{"formula": "wurtzite zinc(II) oxide", "sg": "#186", "case": "Os substitutional on Zn (Os_Zn), charge +1, spin 3/2, about Cs symmetry, nucleus: Zn with 4 O at 1.95 Å, 3.47 Å from the atom with the most spin, mean of 2 alike", "xc": "HSE06", "remark": "the ground state is unsure", "⁶⁷Zn quadrupolar coupling constant C_Q [MHz]": 10.4, "η_Q": 0.14, "Voronoi spin population of the atom [electrons]": 0.013, "s-orbital spin population in the atom's PAW sphere [electrons]": 0.004, "PAW-sphere p spin population of the atom [electrons]": 0.005, "d-projected spin magnetization within the atom's PAW sphere [electrons]": 0.005}